First-principles data

Task: estimate the r2SCAN meta-GGA result for antimony pentoxide in #55.
Answer: electron DOS effective mass 0.16 m0, 300 K effective density of conduction-band states NC 1.7e+18 cm⁻³, spacing of the two lowest CBs 2.95 eV, hole effective mass 1.4 m0, mdh* 1.7 m0 and NV (300 K) 5.6e+19 cm⁻³

Q: What does r²SCAN+rVV10 give for C5H11F3N2 in #2?
A: The electron DOS effective mass is 4.6 m0, the 300 K effective density of conduction-band states NC is 2.5e+20 cm⁻³, the spacing of the two lowest CBs is 0.21 eV, the hole effective mass is 39 m0, the mdh* is 19 m0 and the NV (300 K) is 2.2e+21 cm⁻³.

Task: estimate the r2SCAN meta-GGA result for AgTlRbF3 in #11.
Answer: electron DOS effective mass 1.7 m0, 300 K effective density of conduction-band states NC 5.4e+19 cm⁻³, spacing of the two lowest CBs 1.26 eV, hole effective mass 1.5 m0, mdh* 4.7 m0 and NV (300 K) 2.5e+20 cm⁻³

Q: What does r²SCAN+U give for CoSr2SbO6 in #139?
A: The electron DOS effective mass is 10 m0, the 300 K effective density of conduction-band states NC is 8.2e+20 cm⁻³, the separation between the lowest conduction band and the next one of the same spin is 0.00 eV, the hole effective mass is 1.1 m0, the mdh* is 2.7 m0 and the NV (300 K) is 1.1e+20 cm⁻³.

Q: What does r2SCAN meta-GGA give for ramsdellite titanium dioxide?
A: The electron DOS effective mass is 5.3 m0, the 300 K effective density of conduction-band states NC is 3e+20 cm⁻³, the spacing of the two lowest CBs is 0.07 eV, the hole effective mass is 2.0 m0, the mdh* is 3.3 m0 and the NV (300 K) is 1.5e+20 cm⁻³.
Measurements on TiO2 (anatase, I41/amd) find a hole mass of 0.8 m_e.

Q: What does r²SCAN+U+rVV10 give for cesium hexachlorotitanate(III) in #15?
A: The electron DOS effective mass is 8.1 m0, the 300 K effective density of conduction-band states NC is 5.8e+20 cm⁻³, the separation between the lowest conduction band and the next one of the same spin is 0.00 eV, the spin splitting between the conduction band edges is 0.61 eV, the hole effective mass is 38 m0 and the mdh* is 7.6 m0.

Task: estimate the r2SCAN meta-GGA result for Zr2NpMg3N6 in #12.
Answer: electron DOS effective mass 0.67 m0, 300 K effective density of conduction-band states NC 1.4e+19 cm⁻³, separation between the lowest conduction band and the next one of the same spin 0.15 eV, hole effective mass 6.2 m0, mdh* 9.0 m0 and NV (300 K) 6.7e+20 cm⁻³

Task: estimate the r2SCAN meta-GGA result for OsBiSe in #14.
Answer: electron DOS effective mass 2.4 m0, 300 K effective density of conduction-band states NC 9.4e+19 cm⁻³, spacing of the two lowest CBs 0.00 eV, hole effective mass 0.81 m0, mdh* 1.7 m0 and NV (300 K) 5.4e+19 cm⁻³